Simulation summary

| formula | symmetry | theory | result |
|---|---|---|---|
| Co2 Hf2 Zn3 | C2/m, #12 | r2SCAN | states at Fermi level with spin-orbit coupling 0.51 per eV per atom; cohesive energy with spin-orbit coupling 3.88 eV/atom |
| Pt1 Sc1 Sn1 | P6̄2c, #190 | r2SCAN | states at Fermi level with spin-orbit coupling 0.36 per eV per atom |